First-principles data

When the initial uptake of MoCl5 after the inhibitor (dimethylamino)trimethylsilane (100 Pa; a layer with a one-molecule gap in each cell wherever it stays) on bare Mo(110) versus 4H-SiC(0001), with one OH on each top Si atom (precursor at 10 Pa) is calculated with transition-state theory on optB88-vdW//r2SCAN+rVV10 (no better than guessing on published processes) (remark: r2SCAN+rVV10 missed its lab check on sticking probabilities; first steps on ideal surfaces, not a film's selectivity; this approach missed its lab check on selectivity; uptake on Mo(110) may be too high; uptake on hydroxylated SiC may be too high), the base-10 logarithm of the Mo(110)-to-hydroxylated-SiC uptake rate ratio at 250 °C is 7.3, the base-10 logarithm of the Mo(110)-to-hydroxylated-SiC uptake rate ratio at 400 °C is 7.1 and the base-10 logarithm of the Mo(110)-to-hydroxylated-SiC uptake rate ratio at 550 °C is 6.9.